Calculated properties

At the PBE+U level, Gd12Fe6Sn [Im-3] shows a net moment of 4.2 μB/atom.
At the PBEsol level, BaSr2Sn3O9 [P4/mmm] ((001) in-plane biaxial strain of +3%, no out-of-plane cell relaxation) shows a calculated band gap of 0.4 eV.
At the PBE level, PbHgS2 [R3m] (remark: doubtful) shows a lattice constant c of 23.63 Å.
According to MACE-MPA-0 (machine-learned potential), ZrTaNb2N4 [R-3m] has a lowest optical phonon at the zone centre (negative if imaginary) of -48.86 cm⁻¹.
According to r²SCAN, ZrSi5C4Ge2 [R3] has a volume of 14 Å³/atom.
According to PET-OMAD-S (machine-learned potential), 8H-zinc sulphide (under biaxial strain of +0.8% in the (0001) plane) has an energy relative to the unstrained cell of 1.180 meV/atom and a mean in-plane stress, positive in tension of 1.216 GPa.
According to PET-OMat-S (machine-learned potential), RuBiFe2O6 [R3] has an elastic constant C44 of 48.61 GPa, a Poisson's ratio (Hill average) of 0.354, a longitudinal speed of sound in a polycrystal of 5.448 km/s, a transverse speed of sound in a polycrystal of 2.587 km/s and an elastic Debye temperature of 378.9 K.
At the PBE level, Cd3SeTe2 [P3m1] (+1% strain along [1-100], no Poisson relaxation) shows a calculated band gap of 0.2 eV.
According to PBE, In2GaAlO6 [R3] (remark: without LO-TO splitting) has a top optical phonon of 626 cm-1.
According to PBE, Cd3Zn3Se2Te4 [P3m1] has a lattice constant a of 4.411 Å, a lattice constant c of 21.69 Å, a density of 5.459 g/cm³, a mean distance to the nearest neighbour of 2.646 Å, a shortest distance from Te to its first shell of neighbours of 2.658 Å and a longest distance from Te to its first shell of neighbours of 2.846 Å.
According to PBE, Li3SeS2 [P4/mmm] (at 10 GPa) has a volume of 14 Å³/atom.
At the PBE level, a two-dimensional structure of mercury(II) iodide (HgI2) (remark: without LO-TO splitting) shows a top optical phonon of 128 cm-1.
At the PBE level, YGaO3 [I4/mcm] shows a density of 6.084 g/cm³, a mean distance to the nearest neighbour of 2.037 Å, a lattice constant a of 5.419 Å, a lattice constant c of 7.682 Å and a mean distance from the Y site to its 4 nearest neighbours of 2.347 Å.
At the PBE level, Si6GeC5 [P31m] (under biaxial strain of +1% in the (0001) plane) shows a volume of 12 Å³/atom.
According to r²SCAN, Hf3ZrO8 [P-4m2] (+2% biaxial strain in the (100) plane) (remark: doubtful) has a mean electron mass of 1.18 m_e.
At the PET-OMat-S (machine-learned potential) level, Ti4NiP [P4/mcc] (under biaxial strain of -1.5% in the (100) plane) shows a volume of 15 Å³/atom.
At the PBEsol level, CoAl3 [Pm-3m] (-1.2% uniaxial strain along [111]) shows a volume of 13 Å³/atom.
At the PBEsol level, FeMnCdPb [P4mm] shows a net moment of 1.5 μB/atom.
According to optB88-vdW, CuGe [P6/mmm] has a density of states within about 0.2 eV of the Fermi level of 0.420 states/eV per atom.
According to PBEsol, Hf2ZrTiO8 [I-4] (under biaxial strain of +2.4% in the (100) plane) has a mean electron mass of 2.39 m_e.
At the GW (G0W0 from PBEsol) level, InAl2As3 [Imm2] shows a calculated band gap of 1.6 eV.
At the HSE06@PBE level, GeSiO4 [C2] (+3% [001] uniaxial strain) shows a calculated band gap of 6.4 eV.
At the PBEsol level, SrMnCoAs2 [I-4m2] (under biaxial strain of +1.6% in the (001) plane) shows a volume of 18 Å³/atom.
According to PBE+D3(BJ), HfZr2Se6 [C2/m] (+1.6% [100] uniaxial strain) has an energy relative to the unstrained cell of 2.001 meV/atom and a uniaxial stress, positive in tension of 1.676 GPa.
According to PBEsol, NaMnAs [P4/nmm] has a bulk modulus of 41 GPa.
According to HSEsol, Pb3Sn2ZnS6 [P4mm] (under 1 GPa pressure) has a calculated smallest direct gap of 0.488 eV.
According to LDA, Nb2W2S7Se [Pm] has a calculated band gap of 0.0 eV.
According to r²SCAN, Pb2HfSnO6 [Pmm2] ((010) in-plane biaxial strain of +2%, no out-of-plane cell relaxation) has a mean distance to the nearest neighbour of 2.121 Å, a shortest distance from Hf to its first shell of neighbours of 2.028 Å and a longest distance from Hf to its first shell of neighbours of 2.156 Å.
According to r²SCAN, Ba2PtAuAs2 [P-6m2] (under biaxial strain of +1.5% in the (11-20) plane) has a density of states within about 0.2 eV of the Fermi level of 0.276 states/eV per atom, an energy relative to the unstrained cell of 3.688 meV/atom and a mean in-plane stress, positive in tension of 1.402 GPa.
At the PET-OMat-S (machine-learned potential) level, BaCrSb2 [I4/mmm] shows a lowest optical phonon at the zone centre (negative if imaginary) of -103.8 cm⁻¹.
According to PET-OMAD-S (machine-learned potential), SnGe3Se2Te2 [C2/m] has a volume of 25 Å³/atom.
According to PBEsol, PdIn [Pm-3m] (under 6 GPa pressure) has a volume of 16 Å³/atom.